Calculated properties

Formula	Symmetry	System	Functional	Remark	Result
ZrTiPd	P4/nmm	slab: large	r2SCAN meta-GGA	−1.22 eV and −1.05 eV on other faces	adsorption energy E_ads of H at the r2SCAN level -0.95 eV
PdP4F12	I-43m	-	r²SCAN+rVV10	-	G-modulus 7 GPa; modulus of elasticity 18 GPa
Fe₂Co₂Al	R3̄m	(011̄5) slab	PET-MAD	-	ΔE_ads of undissociated H₂O (relaxed and computed with an ML potential) -0.68 eV
Cu₂MoO₅	C2/m	-	HSE06 hybrid DFT	-	net magnetization 0.00 μ_B/atom
Sc₂Ti₂N₃	C2/m	-	r2SCAN meta-GGA	-	V/N 12.0 Å^3/atom
Cs₂Ag₂SnTe₄	C222	neutral Ag vacancy defect (VAg)	r²SCAN+rVV10	-	change in total cell magnetization due to one vacancy 0.00 μ_B
NASICON-type AgZr₂(PO₄)₃	-	-	r²SCAN+rVV10	-	net magnetization 0.00 μ_B/atom
Ga₄V₂O₉	P3̄c1	(101̄2) slab	r²SCAN+U	-	surface energy 1.47 J m-2